Simulation summary

HSE06, with r2SCAN's spin-orbit correction gives K2Se4W in #62 a computed band gap in the photodiode of 1.79 eV.
HSE06, without spin-orbit coupling predicts that β-NaFeO2-type MgN2Si has a computed band gap in the photodiode of 5.53 eV.
HSE06, with r2SCAN's spin-orbit correction predicts that SbPS4 in P-1 has a computed band gap in the photodiode of 2.70 eV.
HSE06, with r2SCAN's spin-orbit correction predicts that rock-salt BaTe (wavelength: 248, thickness: 2000, diameter: 80, bias: 5, gap: HSE06, bands: semilocal, electron mobility: 30, permittivity: 13) (remark: with an input set by hand) has a computed band gap in the photodiode of 2.08 eV.
HSE06, with r2SCAN's spin-orbit correction predicts that Ba5NbN5 in Pbcm has a computed band gap in the photodiode of 1.91 eV.
HSE06, with r2SCAN's spin-orbit correction gives BaSn3S4 in Pm a computed band gap in the photodiode of 1.21 eV.
HSE06, without spin-orbit coupling gives AlO4V in #2 a computed band gap in the photodiode of 4.72 eV.
HSE06, with r2SCAN's spin-orbit correction predicts that orthorhombic GeN2Zn has a computed band gap in the photodiode of 3.28 eV.
HSE06, with r2SCAN's spin-orbit correction predicts that BaFNaTe in #129 (wavelength: 230, thickness: 2000, diameter: 50, bias: 3, gap: HSE06, bands: semilocal) has a computed band gap in the photodiode of 3.30 eV.
HSE06, with r2SCAN's spin-orbit correction gives N2Ra3Sb2Sr3 in #194 a computed band gap in the photodiode of 1.29 eV.
HSE06, with r2SCAN's spin-orbit correction gives Ag2O3Te in #14 (wavelength: 355, thickness: 2000, diameter: 50, bias: 3, gap: HSE06, bands: semilocal, electron mobility: 40) (remark: with an input set by hand) a computed band gap in the photodiode of 3.25 eV.
HSE06, with r2SCAN's spin-orbit correction gives O5TeZn2 in #15 a computed band gap in the photodiode of 3.11 eV.
HSE06, with r2SCAN's spin-orbit correction gives Li2O3Zr in #12 a computed band gap in the photodiode of 5.78 eV.
HSE06, with r2SCAN's spin-orbit correction predicts that C4O4Sr in #140 (wavelength: 213, thickness: 1200, diameter: 40, bias: 3, gap: HSE06, bands: semilocal) has a computed band gap in the photodiode of 3.90 eV.
HSE06, with r2SCAN's spin-orbit correction predicts that Ag2AsS2 in #7 has a computed band gap in the photodiode of 1.32 eV.
HSE06, with r2SCAN's spin-orbit correction predicts that Ag5BiO4 in #14 has a computed band gap in the photodiode of 2.54 eV.